Simulation summary

Calculations on Hf2RuRh in P4/mmm (1 + 1 superlattice) with DFT (r2SCAN) yield a volume of 17 Å³ per atom.
With MS-B86bl, we obtain for CrB-type nickel monoboride a density of states within about 0.4 eV of the Fermi level of 0.295 states/eV per atom.
With DFT-PBEsol, we obtain for CdAs2 in I4122 an elastic constant C44 of 32.08 GPa and a Poisson's ratio (Hill average) of 0.304.
Calculations on B4NbW in R3m, No. 160 (1 + 1 superlattice) with DFT (r2SCAN) yield a volume of 9 Å³ per atom.
With DFT-PBEsol, we obtain for CoPd3 in I4/mmm a magnetic moment of 0.7 μB per atom. Experimentally, CoPd3 (phase not stated) has a saturation moment per atom of 0.85 μB (extrapolated to 0 K and infinite field, magnetic induction).
Calculations on B2VW in Imm2, No. 44 with DFT (LDA) yield a density of states within about 0.4 eV of the Fermi level of 0.517 states/eV per atom.
With WC, we obtain for Cu2Ni2RhTi in Imm2, No. 44 (1 + 1 superlattice) a volume of 12 Å³ per atom.
Calculations on CeN2Sr in R-3m, No. 166 with DFT (r2SCAN) yield a hole mass (harmonic mean over directions) of 0.912 m_e.
Calculations on La2AlFeO6 in Fm-3m (1 + 1 superlattice) with vdW-DF2 (remark: doubtful: it includes the strain energy of another functional's geometry) yield a formation energy of -3.1 eV per atom.
With PET-OMat-S (machine-learned potential), we obtain for S2SeTeZn4 in P-4m2, No. 115 a bulk modulus of 57 GPa.
With MS-PBEl, we obtain for MnOsSn4 in I422, No. 97 a magnetic moment of 0.5 μB per atom.
Calculations on BrHfI5Ti in Cm, No. 8 (1 + 1 superlattice) with TM (remark: doubtful: it includes the strain energy of another functional's geometry) yield a formation energy of -1.2 eV per atom.
With optPBE-vdW, we obtain for ScInTe2 in P-6m2 (4 + 4 superlattice) a volume of 31 Å³ per atom.
With PET-OMat-S (machine-learned potential), we obtain for Co2Mn2TiZr in P-4m2, No. 115 (2 + 2 superlattice) a formation energy of -0.3 eV per atom.
With DFT (r2SCAN), we obtain for La4S3Se3 in P-1, No. 2 (2 + 2 superlattice) an onset of strong absorption (10 per μm) of 2.804 eV, a reflectance at 589 nm of 24.38 %, a refractive index at 589 nm of 2.947, an extinction coefficient at 589 nm of 0.091, a refractive index at 193 nm of 2.010 and an extinction coefficient at 193 nm of 2.005.
With TM, we obtain for NiPtRuV in Pmmm, No. 47 a computed band gap of 0.0 eV.
Calculations on CaSSeY in P4/mmm, No. 123 (1 + 1 superlattice) with r2SCAN+SOC yield a density of states within about 0.4 eV of the Fermi level of 0.298 states/eV per atom.
Calculations on CoNiSi2 in P21/m, No. 11 (2 + 2 superlattice) with hybrid DFT (HSE06) yield a density of states within about 0.4 eV of the Fermi level of 0.135 states/eV per atom, a spin polarisation near the Fermi level of -11.92 % and a largest spin moment on one atom of 0.829 μB.
With PET-OMAD-S (machine-learned potential), we obtain for CuHf2Pd in Pmm2, No. 25 (3 + 3 superlattice) a shear modulus (Hill average) of 58.54 GPa, a Young's modulus (Hill average) of 153.2 GPa, a Poisson's ratio (Hill average) of 0.309, a longitudinal speed of sound in a polycrystal of 4.064 km/s, a transverse speed of sound in a polycrystal of 2.138 km/s and an elastic Debye temperature of 276.4 K.
Calculations on a sheet of HISeZr (two layers, parallel, Se over Zr) with HSE06+D3 yield a lattice constant a of 3.668 Å, a height between the outermost atoms of 11.05 Å and a spacing of the two layers' centres of 7.252 Å.
With DFT-PBEsol, we obtain for Co2CuSn in Amm2, No. 38 a magnetic moment of 0.3 μB per atom.
Calculations on HfScGa4 in Pmma (2 + 2 superlattice) with DFT (r2SCAN) yield a formation energy of -0.5 eV per atom.
Calculations on SSeSn4Te2 in R-3m, No. 166 with PET-MAD-S 1.6 (machine-learned potential) yield a bulk modulus of 44 GPa.
With DFT (LDA), we obtain for AlMo6Pt in Pm-3, No. 200 (1 + 1 superlattice) (remark: doubtful: it includes the strain energy of another functional's geometry) a formation energy of -0.2 eV per atom.